{"formula": "MgRhSi2(010) slab", "sg": "Cmcm", "case": "4.5 Å film", "xc": "r2SCAN+D3(BJ)-ATM", "work function φ [eV]": 4.3}
{"formula": "ordered Ba0.5Sr2.5Mg2", "sg": "P4/mmm", "xc": "r2SCAN+SOC", "density of states within about 0.4 eV of the Fermi energy [states/eV per atom]": 1.009}